Calculated properties

BaSr₇Nb₈O₂₄ (barium strontium niobium oxide) (space group #221) by r2SCAN -> average Bader volume per Ba atom 21.2 Å3, average Bader volume per Sr atom 16.6 Å3, average Bader volume per Nb atom 9.8 Å3, average Bader volume per O atom 13.1 Å3
intermetallic Mn₃Ir (space group #59) by r2SCAN -> shear elastic modulus 60.5 GPa, E 158 GPa, ν 0.30, density 10.5 g/cm3, bulk modulus 134 GPa, A^U 0.50; vs observed: Mn3Ir (L12 (AuCu3 type), Pm-3m): density = 11.07 g/cm³
intermetallic FeCo₆ (space group #148) by r2SCAN -> magnetization M 2.1 μB per atom
Sr5Ge2N6 (space group C2/c) by r2SCAN -> effective mass of electrons along the crystallographic b axis 0.27 m_e, electron effective mass m_e* at 10° from the (001) normal 0.32 m_e, electron mass 10° off the a-axis 0.36 m_e
K₃CeCr₂O₈ (potassium cerium chromium oxide) (space group #8) by r2SCAN+U shifted to the HSE06 gap -> 589 nm index of refraction with vibration direction nearly normal to (001) 1.83, n_b(589 nm) 2.17, index of refraction at 7° to the a-axis for a wavelength of 589 nm 2.20
Y₂Ru₂Ga₂C (yttrium ruthenium gallium carbide) (space group #12) by r2SCAN -> ε_2^inter(0.5 eV) 32, ε_2^inter(0.75 eV) 27, ε_2^inter(1 eV) 22, ε_2^inter(1.25 eV) 18, ε_2^inter(1.5 eV) 20, ε_2^inter(2 eV) 20
InCrF₃ (indium chromium fluoride) (space group #2) by r2SCAN+U+rVV10 -> C44 28.0 GPa, C55 14.1 GPa, C66 9.2 GPa, C14 -0.8 GPa, C15 8.6 GPa, C16 1.5 GPa
Ti2Pd3Au2 (space group C2/m) by r2SCAN -> plasma frequency 3.27 eV, root-mean-square Fermi velocity 3.20 ×10⁵ m/s, product of resistivity and mean free path 16.1 ×10⁻¹⁶ Ω m², lowest plasma frequency ω_p 2.88 eV, ħω_p (max) 3.52 eV, product of resistivity and electron mean free path along the most favourable axis 14.2 ×10⁻¹⁶ Ω m²
intermetallic Fe₂MnGa (space group #139) by r2SCAN -> R at λ = 450 nm 55 %, R at λ = 550 nm 55 %, R at λ = 633 nm 59 %, R at λ = 650 nm 58 %
VCoB₃ (vanadium cobalt boride) (space group #63) by r2SCAN -> real permittivity ε′ at 633 nm 1.8, imaginary dielectric function ε_2(633 nm) 25
Y12Co6Sb (space group Im-3), 121Sb Mössbauer spectrum by r2SCAN -> antimony isomer shift referenced to InSb 1.56 mm/s, quadrupole coupling eQV_zz at the Sb site 0.00 mm/s
Sr₂Ca₃Sb₄ (strontium calcium antimonide) (space group #14) by HSE06 -> calculated smallest direct gap 0.65 eV, calculated E_g (with SOC) 0.52 eV, calculated smallest direct gap including spin–orbit coupling (SOC) 0.63 eV
Dy₅Mn₂O₁₂ (dysprosium manganese oxide) (space group #12) by HSE06 (remark: 4f levels left out) -> calculated energy band gap 0.2 eV
Ge1 In4 Po1 Sb2 (space group #121) by r2SCAN+rVV10 -> E_F-referenced center of mass of the occupied Ge 4p partial DOS -2.42 eV, occupation n_5s per Sb atom 1.5, E_F-referenced center of mass of the occupied Sb 5s partial DOS -9.34 eV, occupation n_5p per Sb atom 3.5, E_F-referenced center of mass of the occupied Sb 5p partial DOS -2.51 eV, occupation n_6p per Po atom 4.2
YIr₂P (yttrium iridium phosphide) (space group #141) by r2SCAN -> C11 269 GPa, C12 168 GPa, C13 141 GPa, C33 360 GPa, C44 69.4 GPa, C66 124 GPa
Zr2VNi (space group P4/mmm) by r2SCAN -> Fermi-level DOS projected onto Zr 4d orbitals (per eV per Zr atom) 1.21, Fermi-level DOS projected onto V 3d orbitals (per eV per V atom) 0.77, Fermi-level DOS projected onto Ni 3d orbitals (per eV per Ni atom) 0.86
FrCrBr₃ (francium chromium bromide) (space group #12) by r2SCAN+U+rVV10 -> formation energy relative to the convex hull 0.0 meV atom⁻¹, density 5.29 g/cm3, formation energy E_f calculated with spin–orbit coupling (SOC) -1.431 eV atom⁻¹
CaMg₂Ge₂ (calcium magnesium germanide) (space group #139) by r2SCAN -> shear elastic modulus 29.7 GPa, E 75.1 GPa, ν 0.27, density 3.51 g/cm3, bulk modulus 53.2 GPa, A^U 0.54
La₃Al₂Si₂ (lanthanum aluminum silicide) (space group #71) by r2SCAN -> ΔE_f -0.7 eV atom⁻¹
CsRuSe₂ (cesium ruthenium selenide) (space group #15) by r2SCAN+rVV10 -> minimum Ru–Se interatomic distance 2.39 Å, minimum Cs–Se interatomic distance 3.62 Å
PbVF₅ (lead vanadium fluoride) (space group #87) by r2SCAN+U -> calculated energy band gap 1.0 eV
Zr₂CuGe (zirconium copper germanide) (space group #11) by r2SCAN -> minimum Cu–Ge interatomic distance 2.44 Å, minimum Zr–Cu interatomic distance 2.74 Å
LaY₁₅O₂₄ (lanthanum yttrium oxide) (space group #5) by r2SCAN -> occupation n_2p per O atom 4.9, mean energy of the filled oxygen 2p states measured from the valence band edge -1.35 eV
Tl₂Co₃Br₈ (thallium cobalt bromide) (space group #12) by r2SCAN+U+rVV10 -> atomic volume 30 Å3/atom